* NdAu₂Al₂ intermetallic in P4/nmm, no. 129: r²SCAN absorption of a small sphere in water (400 to 700 nm) 22 μm²/μm³, absorption of a small sphere in water (700 to 1350 nm) 5.7 μm²/μm³
* Sr₂IrGa₆ intermetallic in P3̄m1, no. 164, 193Ir Mössbauer spectrum: r²SCAN isomer shift against Ir metal (Ir) -0.07 mm/s
* rubidium cobalt scandium chloride (RbCo₂ScCl₈) in C2/m, no. 12: r²SCAN+U+rVV10 volume 26.9 Å³ per atom
* hafnium rhodium germanide (Hf₂RhGe) in P2₁/m, no. 11: r²SCAN volume 18.4 Å³ per atom
* rubidium potassium tungsten fluoride (Rb₂KWF₆) in Fm3̄m, no. 225: HSE06 calculated least direct gap 2.70 eV
* ScIrCl6 in C2: r²SCAN+rVV10 electron mass (along [101]) 2.2 m_e, electron mass (along b) 5.7 m_e, electron mass (at 2° from [10−1]) 15 m_e
* barium gold arsenide (Ba₃AuAs) in C2/m, no. 12: r²SCAN+rVV10 magnetic moment 0.14 μB per atom
* KMgRhCl6 in P312: HSE06 calculated band gap 3.58 eV
* magnesium copper silver arsenide (Mg₂CuAgAs₂) in Pm, no. 6: r²SCAN volume 18.5 Å³ per atom
* Li₄CrSbPo₂O₁₂ in P1, no. 1: r²SCAN magnetic moment 0.00 μB per atom
* CuSbF₆ in P3̄1c, no. 163: r²SCAN states at the Fermi level per eV per atom of its element (Cu 3d) 0.89, states at the Fermi level per eV per atom of its element (Sb 5s) 0.006, states at the Fermi level per eV per atom of its element (Sb 5p) 0.004, states at the Fermi level per eV per atom of its element (F 2p) 0.011
* titanium carbide (Ti₄C₃) in R3̄m, no. 166: r²SCAN states at the Fermi level 0.38 per eV per atom
* rubidium lanthanum uranium selenide (Rb₂La₂USe₆) in C2/m, no. 12: r²SCAN+rVV10 magnetic moment 0.00 μB per atom
* Ba₃YIn₄ intermetallic in P4/mmm, no. 123: r²SCAN (remark: metallic, and in good metals electrons carry most of the heat) bulk over shear modulus 2.01, longitudinal sound speed 3.01 km/s, transverse sound speed 1.65 km/s, mean sound speed 1.84 km/s, Debye temperature 167 K, minimum lattice thermal conductivity 0.33 W/(m K)
* palladium tin selenide (Pd₂SnSe₃) in P3̄m1, no. 164: r²SCAN mean Bader basin volume (Pd) 17.6 Å³, mean Bader basin volume (Sn) 21.8 Å³, mean Bader basin volume (Se) 23.5 Å³
* Hf2Zn2Al in Cmmm: r²SCAN width of hyperbolic range 0.00 eV, mean interband ε2 from 800 to 2500 nm 38
* Pd₆BP in P3̄1c, no. 163: r²SCAN reflectance (450 nm) 46 %, reflectance (550 nm) 47 %, reflectance (633 nm) 54 %, reflectance (650 nm) 55 %
* Y₃IrZn₃ intermetallic in C2/m, no. 12, 193Ir Mössbauer spectrum: r²SCAN isomer shift against Ir metal (Ir) 1.65 mm/s
* Sr₆Rh₂Ag intermetallic in P3̄1m, no. 162: r²SCAN field gradient Vzz (Sr) 4.56 ×10²¹ V/m², field gradient's asymmetry (Sr) 0.60, quadrupole coupling size (Sr) 33.6 MHz, highest NQR line (Sr) 5.44 MHz, field gradient Vzz (Rh) -0.52 ×10²¹ V/m², field gradient's asymmetry (Rh) 0.00
* barium actinium plutonium nitride (Ba₃Ac₂PuN₆) in C2/m, no. 12: r²SCAN electron mass (at 15° from [10−1]) 0.50 m_e, electron mass (at 14° from [101]) 0.89 m_e, electron mass (along b) 1.1 m_e
* cesium cobalt fluoride (Cs₃CoF₅) in I4/mcm, no. 140: r²SCAN+U formation energy -2.73 eV per atom
* indium tin sulfide (In₆Sn₈S₁₉) in P1, no. 1: HSE06 calculated band gap 0.96 eV
* Y2PtAl in P21/m: r²SCAN states at Fermi level with spin-orbit coupling 0.65 per eV per atom, cohesive energy with spin-orbit coupling 5.12 eV/atom
* Ba₃Al intermetallic in Pnma, no. 62: r²SCAN nearest neighbours (Ba–Al) 3.47 Å
* LiNbO₂F₂ in P2₁/c, no. 14: r²SCAN volume 11.3 Å³ per atom
* AgGa2Sn in C2/c: r²SCAN states at the Fermi level 0.34 per eV per atom
* cesium sodium zinc oxide (CsNaZn₃O₄) in Cm, no. 8: r²SCAN volume 14.2 Å³ per atom
* LiIr(SO4)2 in C2/m: r²SCAN formation energy -1.38 eV per atom
* Cu₂NiV₃(PO₄)₆ in P1, no. 1: r²SCAN+U electron mass (at 18° from b) 3.1 m_e, electron mass (at 13° from [110]) 5.9 m_e
* YPdGa₂Al intermetallic in I4̄m2, no. 119: r²SCAN reflectance (450 nm) 45 %, reflectance (550 nm) 46 %, reflectance (633 nm) 50 %, reflectance (650 nm) 51 %
* MoCrRh2 in I4/mmm: r²SCAN reflectance (450 nm) 67 %, reflectance (550 nm) 66 %, reflectance (633 nm) 62 %, reflectance (650 nm) 62 %
* lithium protactinium uranium selenide (Li₃PaU₂Se₆) in C2/m, no. 12: r²SCAN mean Bader basin volume (Li) 4.1 Å³, mean Bader basin volume (Pa) 22.1 Å³, mean Bader basin volume (U) 22.4 Å³, mean Bader basin volume (Se) 34.6 Å³